First-principles data

formula	space group	system	functional	paramagnetic DMFT band gap [eV]	largest screened local moment along one axis from paramagnetic DMFT [Bohr magnetons]	maximum instantaneous local moment along a single axis (DMFT) [Bohr magnetons]
trigonal CoAs2O6	No. 162	double counting: following, kelvin: 600	r²SCAN+DMFT at 600 K, paramagnetic	3.5	2.89	2.91